Relaxed structures from a DFT study of interstitial O at the threading mixed (a+c) dislocation in AlN (P63mc)

They can include metastable forms and reference structures, such as a clean host or a free molecule. Learned potentials proposed many of the starting structures, and made any amorphous part.

The defect in the dipole's cell (Al336N336O, charge +2), relaxed in r2SCAN:
673
Lattice="18.421 -18.8895 1.8583 18.7425 18.8895 -2.6399 0 0 9.9566" pbc="T T T"
N 22.895 11.658 -1.542
N 16.701 11.756 -1.472
Al 27.493 7.208 -1.415
N 19.828 11.703 -1.428
N 15.284 14.533 -1.36
Al 25.941 9.84 -1.259
N 21.555 14.376 -1.277
N 18.46 14.427 -1.248
Al 26.051 4.582 -1.058
Al 24.427 7.209 -1.085
Al 13.499 9.952 -1.146
Al 15.107 7.208 -1.002
Al 22.871 9.872 -0.999
Al 24.462 12.511 -1.003
N 20.383 17.096 -0.974
N 17.295 17.167 -0.963
Al 23.02 4.524 -0.85
Al 18.251 7.219 -0.889
Al 21.358 7.205 -0.916
Al 16.65 9.928 -0.944
Al 19.781 9.898 -0.895
Al 15.134 12.669 -0.934
Al 27.857 2.015 -0.803
Al 16.826 4.517 -0.805
Al 19.944 4.522 -0.775
Al 18.296 12.604 -0.796
Al 21.403 12.567 -0.82
Al 31.389 1.258 -0.728
Al 24.816 1.853 -0.688
Al 34.516 0.967 -0.602
Al 18.668 1.819 -0.585
Al 21.747 1.821 -0.609
Al 16.95 15.34 -0.601
Al 20.065 15.281 -0.575
Al 29.562 -0.508 -0.531
Al 23.573 -0.879 -0.383
Al 26.64 -0.802 -0.39
N 31.814 4.607 -0.356
Al 18.904 18.007 -0.267
Al 25.451 -3.564 -0.103
Al 9.438 0.448 -0.089
Al 33.405 3.713 -0.116
N 30.388 -4.264 0.004
Al 6.55 0.778 0.048
N 7.105 4.42 -0.017
Al 28.639 -3.459 0.127
Al 3.501 0.866 0.063
Al 27.191 -6.238 0.195
Al 13.186 -3.693 0.221
N 8.843 7.109 0.305
Al 5.438 3.544 0.387
N 29.055 4.526 0.38
N 10.387 4.275 0.478
N 27.452 7.218 0.462
N 10.412 9.93 0.466
Al 30.359 -6.119 0.56
Al 8.63 3.454 0.602
N 25.911 9.877 0.624
Al 11.778 -6.396 0.716
N 8.729 -4.691 0.683
Al 7.202 6.219 0.701
N 11.968 7.126 0.654
N 7.182 -7.285 0.815
Al 30.628 3.661 0.775
N 26.035 4.561 0.821
N 24.413 7.214 0.803
N 13.522 9.957 0.771
Al 29.033 6.344 0.86
N 15.122 7.198 0.91
N 22.852 9.89 0.892
N 24.423 12.553 0.882
Al 10.263 -9.044 0.982
Al 10.294 -3.913 1.029
N 32.635 -1.544 0.955
N 13.669 4.411 0.955
N 23.028 4.513 1.043
Al 10.368 6.138 1.044
N 18.262 7.213 1.014
N 21.358 7.205 0.98
Al 27.481 8.984 1.039
N 16.66 9.933 0.963
N 19.777 9.908 1.005
N 15.152 12.687 0.975
Al 32.213 -3.397 1.116
N 27.862 1.927 1.09
N 16.844 4.497 1.103
N 19.961 4.509 1.124
N 18.286 12.623 1.106
N 21.377 12.595 1.076
Al 8.755 -6.443 1.244
N 5.831 -4.58 1.194
N 31.259 1.658 1.198
N 24.831 1.828 1.212
Al 11.94 8.983 1.201
N 34.479 1.043 1.303
N 12.484 1.606 1.304
N 15.594 1.761 1.303
N 18.687 1.801 1.316
N 21.767 1.805 1.291
Al 27.584 3.726 1.35
Al 25.978 6.347 1.302
N 20.02 15.315 1.325
N 16.91 15.359 1.302
N 29.569 -0.569 1.357
Al 13.554 6.262 1.414
Al 24.41 8.988 1.372
Al 13.519 11.79 1.369
N 7.786 -1.997 1.51
N 20.517 -0.909 1.529
N 23.6 -0.899 1.519
N 26.663 -0.838 1.513
Al 12.15 3.444 1.523
Al 22.919 6.312 1.538
Al 15.074 9.027 1.46
Al 22.913 11.65 1.547
N 4.719 -1.843 1.609
N 11.308 -1.34 1.619
N 14.342 -1.001 1.613
N 17.43 -0.922 1.559
Al 34.275 -0.795 1.645
Al 24.588 3.637 1.63
Al 16.708 6.318 1.593
Al 19.83 6.316 1.629
Al 18.217 9.017 1.58
Al 21.328 8.992 1.552
Al 16.69 11.731 1.595
N 18.856 18.047 1.631
N 22.332 -14.384 1.712
N 19.212 -14.34 1.731
N 19.244 -3.618 1.75
N 22.346 -3.619 1.735
Al 15.314 3.584 1.709
Al 21.531 3.615 1.745
Al 19.827 11.687 1.651
Al 15.263 14.463 1.698
Al 7.4 -3.782 1.774
N 25.479 -3.592 1.806
Al 31.318 -0.494 1.777
N 9.408 0.478 1.77
Al 29.426 1.237 1.787
Al 18.439 3.615 1.769
N 33.343 3.821 1.778
Al 18.442 14.387 1.824
Al 21.544 14.35 1.804
N 16.157 -14.276 1.896
N 20.937 -11.685 1.873
N 24.086 -11.73 1.932
N 22.553 -9.017 1.936
N 20.941 -6.318 1.875
N 24.069 -6.318 1.92
N 16.175 -3.639 1.856
N 6.562 0.812 1.936
Al 23.337 0.917 1.931
Al 26.394 0.984 1.869
Al 18.855 -17.985 1.953
N 17.836 -11.65 1.971
N 19.431 -8.995 1.957
N 17.842 -6.316 1.957
Al 4.389 -3.653 1.989
N 28.658 -3.467 2.028
Al 14.122 0.831 1.989
N 3.52 0.892 1.96
Al 17.188 0.896 1.981
Al 20.264 0.905 1.968
N 16.338 -8.994 2.126
N 25.7 -9.019 2.061
N 27.221 -6.253 2.106
N 13.159 -3.766 2.086
Al 33.04 2.038 2.066
Al 17.29 17.101 2.12
Al 20.362 17.062 2.103
Al 20.741 -15.294 2.215
N 14.755 -11.636 2.24
N 14.78 -6.352 2.18
Al 19.012 -1.806 2.203
Al 22.094 -1.803 2.183
Al 25.181 -1.769 2.199
Al 28.268 -1.647 2.217
Al 11.17 0.522 2.153
Al 17.672 -15.259 2.302
Al 15.944 -1.829 2.272
Al 9.466 -1.481 2.314
Al 6.33 -1.02 2.274
Al 3.236 -0.927 2.336
N 5.461 3.573 2.293
Al 22.481 -12.611 2.425
N 13.264 -8.987 2.445
Al 17.745 -4.513 2.447
Al 20.816 -4.509 2.376
Al 23.934 -4.498 2.405
Al 12.903 -1.977 2.373
Al 19.38 -12.579 2.451
Al 20.988 -9.9 2.512
Al 19.409 -7.202 2.522
Al 22.51 -7.209 2.496
N 30.409 -6.121 2.482
N 8.64 3.439 2.486
O 30.448 3.974 2.523
Al 16.321 -12.537 2.639
Al 17.904 -9.882 2.616
Al 24.11 -9.922 2.558
Al 25.65 -7.189 2.607
N 11.722 -6.343 2.593
Al 14.729 -4.562 2.64
Al 27.109 -4.412 2.561
Al 8.184 1.601 2.631
N 7.23 6.232 2.61
N 11.722 -11.622 2.659
Al 16.349 -7.215 2.687
Al 5.114 1.746 2.653
Al 2.043 1.804 2.661
N 28.952 6.397 2.739
Al 27.251 -9.936 2.755
N 10.179 -3.648 2.788
Al 32.026 4.709 2.843
Al 14.837 -9.874 2.871
N 10.21 -9.006 2.861
Al 28.801 -7.111 2.872
N 27.427 8.994 2.923
Al 13.279 -12.533 3.003
Al 13.304 -7.222 3.009
N 32.159 -3.402 2.994
Al 7.104 4.385 3.044
N 10.422 6.129 2.966
N 8.711 -6.347 3.125
Al 11.734 -4.557 3.118
Al 30.424 -4.3 3.088
N 11.974 8.969 3.118
N 27.507 3.699 3.213
N 25.927 6.329 3.191
Al 11.791 -9.875 3.262
N 13.58 6.243 3.326
N 24.379 8.986 3.261
N 13.544 11.799 3.286
N 12.14 3.44 3.421
Al 29.01 4.709 3.439
N 22.885 6.291 3.432
Al 8.812 7.099 3.365
N 15.092 9.024 3.372
N 21.314 8.99 3.448
N 22.905 11.666 3.438
Al 10.278 -7.262 3.465
N 34.232 -0.766 3.53
N 24.536 3.6 3.524
N 16.704 6.303 3.499
N 19.809 6.299 3.53
N 18.217 9.016 3.483
Al 10.383 9.922 3.528
N 16.706 11.747 3.504
N 31.315 -0.419 3.641
N 15.292 3.56 3.616
N 21.488 3.584 3.645
Al 10.427 4.305 3.561
Al 27.479 7.258 3.574
N 19.833 11.702 3.55
N 15.299 14.502 3.611
N 7.335 -3.702 3.66
N 29.291 1.375 3.7
N 18.406 3.589 3.673
Al 11.95 7.135 3.715
Al 25.945 9.877 3.71
N 18.465 14.419 3.729
N 21.562 14.377 3.7
Al 8.923 -4.615 3.81
N 23.281 0.876 3.832
N 26.336 0.951 3.766
Al 13.499 9.949 3.832
N 18.862 -17.952 3.853
Al 7.235 -7.26 3.905
N 4.34 -3.609 3.881
N 14.092 0.796 3.886
N 17.149 0.861 3.88
N 20.217 0.871 3.869
N 33.202 2.059 3.938
Al 26.039 4.604 3.924
Al 24.425 7.224 3.893
Al 32.621 -1.654 3.98
N 11.154 0.549 4.032
Al 13.653 4.455 4.016
Al 15.108 7.208 3.976
Al 16.652 9.923 4.035
Al 22.874 9.879 3.979
Al 24.472 12.527 3.975
Al 15.14 12.655 4.045
N 17.302 17.141 4.019
N 20.385 17.092 4.004
N 20.754 -15.269 4.117
N 18.968 -1.839 4.103
N 22.056 -1.837 4.084
N 25.158 -1.801 4.1
N 28.267 -1.638 4.1
Al 23.016 4.53 4.129
Al 18.252 7.218 4.089
Al 21.359 7.208 4.063
Al 19.783 9.898 4.084
N 17.663 -15.224 4.196
N 15.895 -1.866 4.171
N 9.401 -1.368 4.21
N 6.277 -0.972 4.177
N 3.184 -0.884 4.237
Al 27.687 2.096 4.222
Al 16.826 4.518 4.174
Al 19.943 4.523 4.203
Al 18.299 12.598 4.182
Al 21.407 12.569 4.157
N 19.377 -12.561 4.347
N 22.493 -12.591 4.327
Al 5.842 -4.612 4.284
N 17.701 -4.539 4.341
N 20.787 -4.531 4.276
N 23.923 -4.516 4.312
N 12.877 -2.025 4.252
Al 24.771 1.858 4.305
N 20.984 -9.893 4.411
N 19.384 -7.21 4.418
N 22.503 -7.215 4.4
Al 34.633 0.973 4.351
Al 12.504 1.681 4.37
Al 15.583 1.793 4.375
Al 18.664 1.82 4.393
Al 21.734 1.823 4.373
N 30.257 2.13 4.38
Al 16.952 15.323 4.38
Al 20.066 15.278 4.402
N 16.302 -12.509 4.526
N 17.884 -9.874 4.508
N 24.123 -9.917 4.466
N 25.665 -7.197 4.52
N 14.667 -4.595 4.525
N 27.122 -4.428 4.477
Al 29.585 -0.455 4.484
N 8.138 1.661 4.524
Al 17.395 -17.033 4.585
N 16.306 -7.221 4.576
Al 7.727 -2.044 4.597
Al 11.269 -1.227 4.64
Al 17.416 -0.896 4.637
Al 20.494 -0.891 4.605
Al 23.572 -0.88 4.595
Al 26.638 -0.794 4.594
Al 31.802 1.134 4.576
N 2.018 1.846 4.558
N 5.082 1.791 4.552
N 27.28 -9.947 4.672
Al 4.687 -1.876 4.685
Al 14.331 -0.952 4.691
N 31.893 4.65 4.675
Al 18.902 18.005 4.707
Al 19.253 -14.369 4.812
Al 22.353 -14.411 4.784
N 14.804 -9.854 4.757
N 28.836 -7.126 4.791
Al 19.233 -3.6 4.829
Al 22.324 -3.602 4.81
N 13.249 -12.465 4.89
N 13.237 -7.229 4.892
Al 16.182 -3.612 4.938
Al 25.452 -3.562 4.88
Al 9.441 0.468 4.857
Al 33.453 3.707 4.914
Al 16.217 -14.302 4.98
Al 20.954 -11.695 4.951
Al 24.081 -11.739 5
Al 19.447 -8.99 5.038
Al 22.549 -9.012 5.011
Al 17.854 -6.3 5.04
Al 20.936 -6.305 4.953
Al 24.051 -6.302 4.994
N 11.621 -4.599 4.984
N 30.386 -4.279 4.976
Al 6.554 0.777 5.025
Al 3.514 0.864 5.042
N 7.105 4.424 4.96
Al 17.878 -11.658 5.058
N 11.74 -9.863 5.142
Al 25.68 -9.017 5.129
Al 28.651 -3.458 5.115
Al 16.377 -8.981 5.215
Al 27.193 -6.236 5.175
Al 13.205 -3.69 5.198
Al 14.831 -11.613 5.329
N 10.209 -7.263 5.34
Al 14.807 -6.33 5.273
N 28.932 4.707 5.272
N 8.844 7.109 5.283
Al 5.442 3.545 5.363
N 10.412 9.932 5.444
Al 13.315 -8.98 5.537
Al 30.358 -6.125 5.54
Al 30.448 3.752 5.488
N 10.388 4.27 5.457
N 27.435 7.258 5.457
Al 8.626 3.455 5.574
N 11.968 7.125 5.633
N 25.894 9.88 5.598
Al 11.766 -6.351 5.683
N 8.837 -4.555 5.72
Al 7.202 6.222 5.679
N 13.521 9.956 5.749
Al 11.782 -11.601 5.756
N 7.203 -7.24 5.784
N 26.041 4.561 5.805
N 24.405 7.214 5.779
N 32.617 -1.606 5.878
N 13.668 4.404 5.935
Al 29.016 6.414 5.878
N 15.121 7.195 5.889
N 16.66 9.93 5.943
N 22.847 9.891 5.871
N 24.416 12.559 5.865
Al 10.257 -9.009 5.957
Al 10.407 -3.564 5.987
N 23.03 4.511 6.021
Al 10.368 6.137 6.022
N 18.261 7.211 5.993
N 21.357 7.204 5.958
Al 27.466 9.006 6.026
N 19.775 9.908 5.983
N 15.156 12.681 5.956
Al 32.229 -3.427 6.076
N 27.921 1.981 6.08
N 16.843 4.494 6.082
N 19.962 4.508 6.103
N 18.285 12.623 6.085
N 21.372 12.597 6.054
Al 8.778 -6.372 6.205
N 5.847 -4.568 6.165
N 24.847 1.828 6.198
Al 11.94 8.983 6.179
N 29.567 -0.465 6.335
N 34.597 1.006 6.253
N 12.489 1.588 6.286
N 15.591 1.753 6.28
N 18.688 1.799 6.295
N 21.773 1.804 6.272
Al 25.971 6.352 6.28
Al 13.519 11.791 6.347
N 20.014 15.318 6.304
N 16.908 15.358 6.285
N 31.643 1.202 6.419
Al 27.623 3.781 6.377
Al 13.553 6.259 6.393
Al 15.074 9.026 6.439
Al 24.401 8.985 6.351
N 17.411 -16.988 6.471
N 7.766 -1.945 6.485
N 11.172 -1.57 6.524
N 17.418 -0.924 6.539
N 20.513 -0.909 6.507
N 23.598 -0.899 6.494
N 26.66 -0.824 6.48
Al 12.146 3.441 6.501
Al 22.917 6.309 6.518
Al 21.325 8.992 6.531
Al 22.905 11.651 6.526
N 4.716 -1.84 6.587
N 14.298 -1.015 6.601
Al 34.261 -0.815 6.586
Al 24.596 3.637 6.611
Al 16.708 6.315 6.572
Al 19.829 6.314 6.608
Al 18.216 9.015 6.559
Al 16.69 11.73 6.575
Al 19.824 11.687 6.629
N 18.85 18.049 6.605
N 22.338 -14.383 6.688
N 19.226 -14.336 6.707
Al 7.397 -3.729 6.744
N 19.24 -3.618 6.729
N 22.345 -3.618 6.714
N 9.429 0.519 6.733
Al 15.314 3.579 6.688
Al 18.44 3.614 6.748
Al 21.534 3.614 6.725
Al 15.262 14.46 6.675
N 16.166 -3.642 6.833
N 25.48 -3.583 6.786
Al 31.309 -0.583 6.824
Al 26.461 1.01 6.845
N 33.419 3.745 6.777
Al 18.439 14.39 6.804
Al 21.535 14.352 6.784
Al 18.895 -17.986 6.932
N 16.174 -14.273 6.865
N 20.94 -11.683 6.851
N 24.088 -11.727 6.91
N 17.842 -11.648 6.949
N 19.434 -8.993 6.935
N 22.555 -9.015 6.914
N 17.843 -6.315 6.935
N 20.942 -6.317 6.854
N 24.071 -6.315 6.899
N 6.571 0.82 6.919
N 3.533 0.891 6.941
Al 20.268 0.905 6.948
Al 23.352 0.917 6.913
Al 29.674 1.521 6.908
N 25.702 -9.016 7.04
Al 4.394 -3.65 6.967
N 28.669 -3.437 7.003
Al 14.125 0.825 6.98
Al 17.189 0.894 6.962
N 16.344 -8.994 7.105
N 27.225 -6.242 7.084
N 13.142 -3.795 7.078
Al 11.177 0.545 7.131
Al 33.181 1.96 7.086
Al 17.281 17.115 7.085
Al 20.357 17.067 7.08
Al 20.752 -15.293 7.193
N 14.765 -11.63 7.216
N 14.783 -6.358 7.158
Al 19.008 -1.806 7.181
Al 22.094 -1.801 7.16
Al 25.187 -1.756 7.176
Al 28.286 -1.589 7.169
Al 17.694 -15.254 7.28
Al 15.93 -1.834 7.251
Al 9.357 -1.315 7.273
Al 6.303 -1.004 7.266
Al 3.231 -0.927 7.315
N 5.466 3.577 7.272
N 30.37 3.564 7.319
Al 19.385 -12.578 7.43
Al 22.484 -12.609 7.403
N 13.276 -8.999 7.421
Al 17.742 -4.513 7.426
Al 20.815 -4.508 7.354
Al 23.937 -4.493 7.383
Al 12.867 -2.011 7.358
Al 20.99 -9.899 7.49
Al 24.112 -9.92 7.536
Al 19.41 -7.201 7.501
Al 22.512 -7.207 7.475
N 30.41 -6.116 7.463
Al 27.119 -4.394 7.536
N 8.64 3.448 7.463
Al 16.328 -12.538 7.616
N 11.727 -11.608 7.635
Al 17.908 -9.883 7.595
Al 25.654 -7.183 7.584
N 11.727 -6.41 7.563
Al 14.729 -4.572 7.627
Al 8.183 1.624 7.618
Al 2.054 1.803 7.642
Al 5.118 1.753 7.632
N 7.231 6.235 7.589
Al 27.252 -9.934 7.733
Al 16.353 -7.217 7.666
Al 31.907 4.515 7.699
N 10.207 -9.014 7.839
N 10.107 -3.847 7.764
N 28.973 6.301 7.764
Al 14.847 -9.879 7.853
Al 28.802 -7.106 7.851
N 10.422 6.131 7.943
N 27.431 8.962 7.909
Al 13.287 -12.508 8.013
Al 13.317 -7.247 7.985
N 32.173 -3.422 7.962
Al 7.104 4.391 8.024
N 8.688 -6.39 8.084
Al 11.743 -4.669 8.076
Al 30.437 -4.287 8.068
N 11.975 8.97 8.096
Al 11.794 -9.87 8.239
N 27.525 3.675 8.247
N 25.923 6.31 8.164
N 24.371 8.968 8.24
N 13.579 6.241 8.304
Al 8.812 7.101 8.344
N 15.091 9.025 8.35
N 13.544 11.805 8.264
Al 10.265 -7.28 8.444
N 12.135 3.432 8.396
Al 29.14 4.54 8.439
N 22.882 6.285 8.413
N 21.31 8.987 8.427
N 34.214 -0.768 8.486
N 24.539 3.594 8.502
Al 10.426 4.309 8.54
N 16.704 6.302 8.477
N 19.807 6.298 8.508
N 18.215 9.018 8.462
Al 10.384 9.923 8.506
N 7.282 -3.678 8.604
N 15.291 3.557 8.593
N 21.49 3.582 8.624
N 31.274 -0.572 8.691
N 26.399 0.948 8.746
N 18.406 3.587 8.651
Al 11.951 7.136 8.693
N 18.897 -17.958 8.832
Al 8.781 -4.694 8.801
N 20.224 0.87 8.848
N 23.304 0.878 8.812
N 29.52 1.317 8.794
Al 7.212 -7.275 8.889
N 4.323 -3.604 8.861
N 14.094 0.792 8.87
N 17.15 0.859 8.86
Al 32.647 -1.662 8.996
N 11.161 0.517 8.987
N 33.056 2.028 8.952
Al 13.651 4.452 8.995
N 20.765 -15.27 9.097
N 15.893 -1.872 9.145
N 18.967 -1.841 9.08
N 22.056 -1.835 9.062
N 25.153 -1.799 9.079
N 28.235 -1.674 9.075
N 17.688 -15.232 9.177
N 12.861 -2.036 9.229
N 9.418 -1.408 9.168
N 6.281 -0.971 9.166
N 3.181 -0.881 9.216
N 19.38 -12.562 9.327
N 22.495 -12.589 9.306
Al 5.82 -4.604 9.267
N 17.696 -4.542 9.319
N 20.785 -4.531 9.254
N 23.921 -4.516 9.29
N 20.983 -9.892 9.39
N 24.122 -9.916 9.444
N 19.382 -7.211 9.397
N 22.502 -7.215 9.378
Al 12.499 1.671 9.358
Al 15.584 1.792 9.357
N 16.305 -12.525 9.503
N 17.882 -9.879 9.486
N 25.664 -7.198 9.498
N 14.657 -4.601 9.508
N 27.118 -4.436 9.453
N 8.146 1.648 9.501
N 1.993 1.845 9.541
N 5.075 1.792 9.53
Al 17.429 -17.045 9.569
N 27.28 -9.945 9.65
N 16.302 -7.232 9.555
Al 7.725 -2.066 9.585
Al 17.414 -0.899 9.615
Al 20.494 -0.892 9.583
N 14.798 -9.891 9.741
Al 4.683 -1.873 9.667
Al 11.282 -1.231 9.699
Al 14.331 -0.959 9.669
Al 19.262 -14.37 9.792
Al 22.356 -14.409 9.764
N 28.836 -7.123 9.77
Al 19.23 -3.602 9.807
Al 22.323 -3.602 9.787
N 13.239 -12.561 9.886
Al 20.954 -11.695 9.93
N 13.244 -7.256 9.871
Al 20.934 -6.306 9.932
N 11.623 -4.645 9.939
Al 16.176 -3.616 9.92
Al 16.231 -14.315 9.967
Al 17.875 -11.664 10.035
Al 24.081 -11.737 9.979
Al 19.444 -8.992 10.017
Al 22.548 -9.012 9.989
Al 17.85 -6.305 10.019
Al 24.05 -6.303 9.971
N 11.743 -9.908 10.122
Al 25.68 -9.017 10.107
Al 16.369 -8.997 10.194
Al 14.812 -11.667 10.311
N 10.212 -7.296 10.324
Al 14.805 -6.338 10.254
Al 13.314 -9.009 10.519
Al 11.792 -11.658 10.74
N 17.339 -17.002 11.469
